First-principles data

Compound  Theory  Energy from the start [eV]
Si: the Si(001) surface with 2 B, 1 P and 2 H added, and 2 Si removed, structure ce6961  Ours   (PBEsol)  -3.40
In2O3: In2O3 with 2 Ga, 1 O and 1 Si added, and 3 In removed, in charge state −1, structure e041eb  DFT (r2SCAN)  -0.50
AlN: AlN with 1 Ge added, and 1 Al and 2 N removed, in charge state −1, structure 2dd49e  DFT (r2SCAN)  -1.04
HfO2: monoclinic HfO2 with 2 N and 1 Si added, and 1 Hf and 1 O removed, structure b3cdc1  DFT (r2SCAN)  -1.18
Ge: germanium with 2 C and 1 P added, and 4 Ge removed, in charge state +1, structure 2e04db  Ours   (PBEsol)  -0.08
SiO2: α-quartz with 1 Al and 1 H added, and 2 O and 1 Si removed, in charge state +2, structure 70ceec  Ours   (PBEsol)  -1.37
Al2O3: α-Al2O3 with 1 Hf added, and 1 Al and 2 O removed, in charge state +1, structure 9f7ed9  Ours   (PBEsol)  0.18
SiC: 4H-SiC with 1 C, 1 O and 1 P added, in charge state −1, structure 8e7f94  DFT (r2SCAN)  -7.79
GaN: GaN with 1 C, 1 Mg and 1 H added, and 2 Ga removed, in charge state +1, structure 0b88aa  Ours   (PBEsol)  -1.44